SrCaNi (P21/m) by r2SCAN+rVV10 => free-carrier plasma frequency 2.54 eV, rms Fermi velocity ⟨v_F²⟩^(1/2) 3.18 ×10⁵ m/s, ρ$_0$ × λ 27.6 ×10⁻¹⁶ Ω m², min. plasma freq. 2.34 eV, ω$_p$,max 2.69 eV, resistivity–mean free path product along the best axis 25.3 ×10⁻¹⁶ Ω m²
TiCuZn$_2$ (P4/mmm) by r2SCAN => free-carrier plasma frequency 5.38 eV, rms Fermi velocity ⟨v_F²⟩^(1/2) 6.38 ×10⁵ m/s, ρ$_0$ × λ 11.5 ×10⁻¹⁶ Ω m², min. plasma freq. 4.16 eV, ω$_p$,max 5.90 eV, resistivity–mean free path product along the best axis 9.72 ×10⁻¹⁶ Ω m²